Simulation summary

With SevenNet-l3i5 (machine-learned potential), we obtain for Zr<sub>3</sub>MnAl<sub>3</sub>Si<sub>2</sub> [P-62m] a Hill shear modulus of 49.28 GPa, a VRH-averaged elastic modulus E of 130.3 GPa, an elastic stiffness constant C<sub>11</sub> of 171.8 GPa, an elastic stiffness constant C<sub>12</sub> of 85.30 GPa, an elastic stiffness constant C<sub>13</sub> of 103.3 GPa and an elastic stiffness constant C<sub>33</sub> of 175.2 GPa.

Calculations on KSO<sub>4</sub> [P-1] with DD-r2SCANH yield a calculated largest gap near E<sub>F</sub> of 9.709 eV and a calculated HOMO-LUMO energy gap ΔE<sub>HL</sub> of 9.709 eV.

Calculations on a neutral native gold interstitial (Au<sub>i</sub>) in Pd<sub>2</sub>Au<sub>3</sub>In [Fddd] (36-atom supercell) with GAM yield a near-Fermi-level density of states (DOS, window half-width ≈ 0.4 eV) of 0.330 states/eV per atom.

With PBEsol, we obtain for a substitutional palladium impurity at the antimony site (Pd<sub>Sb</sub>) (3-fold site) in stibnite Sb<sub>2</sub>S<sub>3</sub> (1/16 substitution) (remark: doubtful: the moment doesn't fit the electron count, so bands are partly filled on this k-mesh) a net magnetic moment of the simulation cell (spin only) of 0.643 μB and a largest on-site spin moment of 0.086 μB.